When a neutral Cd-site vacancy (V_Cd) (next to 1 Ag, 1 Au and 6 Li) in rhombohedral Li2AuAgCd4 (space group R3m, #160) (32-atom supercell, elemental reference states) is calculated with DFT-PBE, the E_f is 0.67 eV.